First-principles data

HSE06 ΔSCF on r²SCAN+rVV10 geometries predicts that a Hf atom (in Cl3Hf; bonded to 3 Cl, and to 2 O of the surface) of the adsorbed product of the step HfCl4 → HfCl3* + Cl* on bare monoclinic HfO2(-111) (coverage 0.76 per nm²) (remark: its lab check passed, but had no case like this; its calibration, in a metal, may not carry over; the product may have lower forms; less sure for a transition metal in a compound) has a core-level Hf 4f7/2 binding energy (from the vacuum level of the adsorbate-free surface, calibrated to one measured line) of 22.25 eV.